A-type lanthanum oxide, defect pair of an yttrium atom occupying a lanthanum lattice site and an aluminum atom occupying a lanthanum lattice site (YLa–AlLa), charge +1, spin 1/2, about C1 symmetry, nucleus: La with 7 O at 2.35 to 2.69 Å, 2.6 Å from the atom with the most spin | r2SCAN on HSE06 geometries (remark: a lower, rearranged state exists; the isotropic part lacks core polarization) | isotropic hyperfine constant a_iso of ¹³⁹La -23.9 MHz | anisotropic HF constant b of ¹³⁹La (defined by A∥ = a + 2b) 5.21 MHz